Calculated properties

Task: estimate the r2SCAN result for Cl6Cu2Zr (space group C2/m).
Answer: magnetic moment per atom 0.00 μB per atom

Task: estimate the r²SCANh result for CuZn2GaSe4 (space group Pmn21).
Answer: magnetic moment per atom 0.00 μB per atom

Q: What does r²SCAN+rVV10 give for InPb2Se4Tl (space group Cmcm)?
A: The magnetic moment per atom is 0.00 μB per atom.

Q: What does r²SCANh give for TiO2 (space group C2)?
A: The magnetic moment per atom is 0.00 μB per atom.

Q: What does r2SCAN give for Cs2Pa(O2)F5 (space group P1)?
A: The magnetic moment per atom is 0.00 μB per atom.

Q: What does PBE give for BLaPt3 (space group Pm-3m)?
A: The magnetic moment per atom is 0.00 μB per atom.

Q: What does rev-vdW-DF2 give for vacancy-ordered double perovskite Cs2ZrBr6 (space group Fm-3m)?
A: The magnetic moment per atom is 0.00 μB per atom.

Q: What does PBE give for GeTa4Te4 (space group Ibam)?
A: The magnetic moment per atom is 0.00 μB per atom.